{"compound": "Co2Rh", "space_group": "C2/m, no. 12", "method": "MACE-MPA-0 (machine-learned potential)", "remark": "without LO-TO splitting", "highest optical phonon frequency at Γ [cm-1]": 243}
{"compound": "MoNbSe2S2", "space_group": "P3m1, no. 156", "method": "GFN1-xTB (tight binding)", "remark": "without LO-TO splitting", "highest optical phonon frequency at Γ [cm-1]": 355}
{"compound": "ReMoS4", "system": "ultrathin sheet, biaxially strained in plane by +0.8%", "method": "PET-OMAD-S (machine-learned potential)", "remark": "without LO-TO splitting", "highest optical phonon frequency at Γ [cm-1]": 405}
{"compound": "Pb4P", "space_group": "I4/mmm, no. 139", "method": "GGA-PBE", "remark": "without LO-TO splitting", "highest optical phonon frequency at Γ [cm-1]": 120}
{"compound": "SnGeSi2O8", "space_group": "Immm", "method": "GGA-PBEsol", "remark": "without LO-TO splitting", "highest optical phonon frequency at Γ [cm-1]": 878}
{"compound": "Hg2Ag2Cl3Br", "space_group": "Pmm2, no. 25", "method": "MACE-MPA-0 (machine-learned potential)", "remark": "doubtful: it relaxed to a cell whose proportions differ from the given one's by over 8%; without LO-TO splitting", "highest optical phonon frequency at Γ [cm-1]": 214}
{"compound": "BiNaSSe", "space_group": "R3m, no. 160", "method": "GGA-PBE", "remark": "without LO-TO splitting", "highest optical phonon frequency at Γ [cm-1]": 216}
{"compound": "BiBr", "space_group": "C2/m, no. 12", "method": "rVV10", "remark": "without LO-TO splitting", "highest optical phonon frequency at Γ [cm-1]": 141}
{"compound": "TiO2", "space_group": "Fd-3m, no. 227", "system": "pressure: 4.5 GPa", "method": "GGA-PBE", "remark": "without LO-TO splitting", "highest optical phonon frequency at Γ [cm-1]": 1036, "expt.": "TiO2 (rutile, P42/mnm) at ambient pressure: highest zone-centre phonon = 826 cm⁻¹ (Raman-active B2g mode)"}
{"compound": "CuPt-ordered Ga2PAs", "space_group": "R3m", "method": "PBE+D3", "remark": "without LO-TO splitting", "highest optical phonon frequency at Γ [cm-1]": 348}
{"compound": "ordered InSe0.75S0.25", "space_group": "Pm-3m, no. 221", "method": "DFT-LDA", "remark": "without LO-TO splitting", "highest optical phonon frequency at Γ [cm-1]": 163}
{"compound": "B1 KH", "method": "PBE+D3", "remark": "without LO-TO splitting", "highest optical phonon frequency at Γ [cm-1]": 456}
{"compound": "B2 NiMn", "space_group": "Pm-3m", "system": "-2% biaxial strain in the (001) plane", "method": "GGA-PBE", "remark": "without LO-TO splitting", "highest optical phonon frequency at Γ [cm-1]": 249}
{"compound": "AgLi2Sb", "space_group": "Fm-3m, no. 225", "method": "GGA-PBEsol", "remark": "doubtful: differences from other cells or methods may come from unequal k-meshes, smearings or other settings; without LO-TO splitting", "highest optical phonon frequency at Γ [cm-1]": 328}
{"compound": "In4PAs3", "space_group": "R3m", "method": "GGA-PBEsol", "remark": "without LO-TO splitting", "highest optical phonon frequency at Γ [cm-1]": 307}
{"compound": "wurtzite AlP", "space_group": "P63mc", "system": "-1.2% biaxial strain in the (11-20) plane", "method": "DFT-LDA", "remark": "without LO-TO splitting", "highest optical phonon frequency at Γ [cm-1]": 447}
{"compound": "In2Li2SeS3", "space_group": "C2, no. 5", "method": "GGA-PBEsol", "remark": "without LO-TO splitting", "highest optical phonon frequency at Γ [cm-1]": 375}
{"compound": "HgMgS2", "space_group": "P63mc", "method": "DFT-LDA", "remark": "without LO-TO splitting", "highest optical phonon frequency at Γ [cm-1]": 384}
{"compound": "Zr6CN3", "space_group": "R3", "method": "GGA-PBE", "remark": "without LO-TO splitting", "highest optical phonon frequency at Γ [cm-1]": 550}
{"compound": "NbCsO3", "space_group": "Amm2, no. 38", "method": "MACE-MPA-0 (machine-learned potential)", "remark": "without LO-TO splitting", "highest optical phonon frequency at Γ [cm-1]": 833}
{"compound": "Si2GeSn", "space_group": "P-4m2", "method": "GFN1-xTB (tight binding)", "remark": "without LO-TO splitting", "highest optical phonon frequency at Γ [cm-1]": 351}
{"compound": "AlInO3", "space_group": "R3c, no. 161", "method": "MACE-MPA-0+D3(BJ) (machine-learned potential)", "remark": "without LO-TO splitting", "highest optical phonon frequency at Γ [cm-1]": 673}
{"compound": "C15 Ni2La", "system": "(111)-plane biaxial strain: +1.5%", "method": "r2SCAN meta-GGA", "remark": "without LO-TO splitting", "highest optical phonon frequency at Γ [cm-1]": 210}
{"compound": "AlGa2As3", "space_group": "Imm2, no. 44", "system": "(001)-plane biaxial strain: -0.8%", "method": "PBE+D3(BJ)", "remark": "without LO-TO splitting", "highest optical phonon frequency at Γ [cm-1]": 368}
{"compound": "AlGaAsSb", "space_group": "R3m, no. 160", "system": "(0001)-plane biaxial strain: -1%", "method": "PET-OMat-S (machine-learned potential)", "remark": "without LO-TO splitting", "highest optical phonon frequency at Γ [cm-1]": 348}
{"compound": "Hg4SSeTe2", "space_group": "P3m1, no. 156", "method": "Stillinger-Weber (force field)", "remark": "without LO-TO splitting", "highest optical phonon frequency at Γ [cm-1]": 324}
{"compound": "NiFe4", "space_group": "Fmmm, no. 69", "method": "MACE-MPA-0 (machine-learned potential)", "remark": "without LO-TO splitting", "highest optical phonon frequency at Γ [cm-1]": 265}
{"compound": "V3S2", "space_group": "R32, no. 155", "method": "GGA-PBE", "remark": "without LO-TO splitting", "highest optical phonon frequency at Γ [cm-1]": 439}
{"compound": "ErLaPAs", "space_group": "R3m, no. 160", "method": "SevenNet-0 (machine-learned potential)", "remark": "without LO-TO splitting", "highest optical phonon frequency at Γ [cm-1]": 237}
{"compound": "HfTiN2", "space_group": "Pmmn", "system": "-3% biaxial strain in the (001) plane", "method": "GGA-PBE", "remark": "without LO-TO splitting", "highest optical phonon frequency at Γ [cm-1]": 618}
{"compound": "ZrS2", "system": "ultrathin sheet, εxx = +1.5%, other strain components zero, x ∥ shortest lattice vector", "method": "WC", "remark": "without LO-TO splitting", "highest optical phonon frequency at Γ [cm-1]": 339}
{"compound": "Pt7Rh", "space_group": "P4/mmm", "method": "GFN1-xTB (tight binding)", "remark": "without LO-TO splitting", "highest optical phonon frequency at Γ [cm-1]": 157}